According to RPA@PBEsol, Cr2MoCo5 (Cmmm, no. 65) (remark: doubtful: it includes the strain energy of another functional's geometry) has a mixing enthalpy with respect to Cmmm Cr3Co5 and Cmmm Mo3Co5 of 3.791 meV per atom.